{"formula": "orthorhombic LaGaO3", "sg": "Pnma", "case": "F on O's site, site 8d at 0.23 0.54 0.73, in the growth that favours it most", "xc": "r2SCAN with HSE06 band edges", "remark": "further charges may be stable", "energy of formation for net charge +1 with the electron chemical potential at the VBM [eV]": -2.58, "energy of formation for net charge -1 with the electron chemical potential at the VBM [eV]": 8.17}